Calculated properties

gas-phase reaction Si(OMe)3(OtBu) → Si(OMe)3 + OtBu
functional: PBE0-D3(BJ)
d_reactant(Si-O), leaving ligand: 1.618 Å
total Mayer-Wiberg bond order to the leaving ligand: 0.80
reciprocal of the compliance constant of the bond that breaks: 501 N/m
total Bader charge of the departing ligand in the reactant complex: -0.81 e
De to unrelaxed fragments: 521 kJ/mol

clean TiN(100) surface, bis(ethylcyclopentadienyl)ruthenium adsorbed on a full inhibitor layer of methanethiol (bound by MeSH → CH3S* + ½ H2; 6.2 per nm²), less one molecule per cell,, 1.78 nm² cell, gas at 10 Pa
functional: transition-state theory on rev-vdW-DF2//r2SCAN+rVV10
remark: not checked against measurements; with estimated vibrations
log10 of the equilibrium site occupancy (fraction of sites) by the intact molecule at 250 °C, neglecting reactions: -9.5